First-principles data

- LaTe3 in Cmcm, two-dimensional (2D) nanosheet, 1 layer: PBE+D3(BJ) cleavage energy 0.52 J/m2
- BaAg2S2 in P-3m1, (11-20) surface, 8.8 Å film: PBE electron affinity 3.01 eV
- SnGe7Si2 in Cm, P substituting for Ge (site 4 of 7), 1 in 21: GFN1-xTB (tight binding) density of states within about 0.4 eV of the Fermi level 0.147 states/eV per atom
- Sn2TiS6 in C2/m, two-dimensional (2D) nanosheet, 2 layers: PBE+D3(BJ) electron affinity 5.86 eV
- MoWSi4 in Cmmm: MACE-MPA-0 (machine-learned potential) formation energy -0.44 eV/atom
- SiSSe, sheet: r²SCAN electron effective mass 0.25 m_e
- Al2GaP3 in C222, germanium substitutional on aluminum (site 1 of 3), 1 in 8: PBEsol substitution energy 1.77 eV
- BiSb3Se2Te4 in Cm, neutral antimony vacancy (site 3 of 3), 30-atom cell: PBE+D3(BJ) (remark: doubtful) net spin moment of the cell 0.000 μB, largest spin moment on one atom 0.000 μB